DFT results

Calculations on CdHgTe2 in Pmn21 with SCAN+rVV10 yield a formation enthalpy of -0.23 eV/atom.
With r2SCAN, we obtain for monoclinic HfN₄TiZn₂ in No. 10 a formation enthalpy of -0.99 eV/atom.
Calculations on monoclinic GeO₈SiZr₂ in No. 12 with SevenNet-0+D3(BJ) (machine-learned potential) yield a formation enthalpy of -2.70 eV/atom.
Calculations on Co3RhFe2Ga2 in Fmmm with MACE-MPA-0 (machine-learned potential) yield a formation enthalpy of -0.21 eV/atom.
Calculations on monoclinic PdZr₂ in No. 12 with HSE06 yield a formation enthalpy of -0.57 eV/atom.
With HSE06, we obtain for rhombohedral In₄PSb₃ in No. 160 a formation enthalpy of -0.21 eV/atom.
Calculations on tetragonal Co₂In₂Sr in No. 139 with r2SCAN yield a formation enthalpy of 0.11 eV/atom.
With vdW-DF2, we obtain for tetragonal NiRhSb in No. 129 a formation enthalpy of -0.11 eV/atom.
Calculations on tetragonal GaMgZr₂ in No. 123 with PBEsol yield a formation enthalpy of -0.28 eV/atom.
With HSE06, we obtain for Ag2AlSn in P4/mmm (remark: doubtful: it includes the strain energy of another functional's geometry) a formation enthalpy of 0.08 eV/atom.
Calculations on orthorhombic HfZr₄ in No. 71 with MACE-MPA-0 (machine-learned potential) yield a formation enthalpy of 0.01 eV/atom.
With SevenNet-l3i5 (machine-learned potential), we obtain for tetragonal Bi₄CdMgSn₂ in No. 82 a formation enthalpy of 0.05 eV/atom.